Within r²SCAN, substitutional gallium (Ga_Hf) near the interface in an amorphous HfO2-on-InGaZnO4 stack, both layers amorphous (7-coordinated site (all O) in amorphous HfO2, 5.9 Å away from interface 2) (remark: one site in one model; a metastable level in HSE06; the glass itself may hold the carrier; involves a charge at which the stack's own anions bond to each other; the same calculation in HSE06 missed its lab check) is found to have a +1/0 CTL referenced to the VBM of amorphous InGaZnO4 of 0.91 eV.
an O vacancy with added S near the interface of amorphous SiO2 on amorphous InGaZnO4 (3.3 Å into the amorphous InGaZnO4 from interface 1) was studied in r²SCAN (remark: one site in one model; one charge is only metastable; the glass itself may hold the carrier; the same calculation in HSE06 missed its lab check), where its +2/+1 CTL referenced to the VBM of amorphous InGaZnO4 equals 1.66 eV.
substitutional N on an O site with added F near the amorphous Al2O3/amorphous InGaZnO4 interface (within non-crystalline InGaZnO4, 6.5 Å from interface no. 1) was studied in TASK (remark: one site in one model; the glass itself may hold the carrier; includes a wider rearrangement of the stack; an unsure charge correction; its depth differs with its charge; the same calculation in HSE06 missed its lab check), where its +6/+4 CTL referenced to the VBM of amorphous InGaZnO4 equals 0.55 eV and its +4/+2 CTL referenced to the VBM of amorphous InGaZnO4 equals 0.94 eV.